Computed values

| formula | space group | case | method | result |
|---|---|---|---|---|
| Ni$_8$AlGe$_3$ (10$\bar{1}$) surface | Pm, monoclinic | no spin | r²SCAN | surface energy 1.80 J/m² |
| Li$_4$ThTe$_4$ | P$\bar{3}$m1, trigonal | - | r2SCAN+D4 | volume 28.8 Å³ per atom |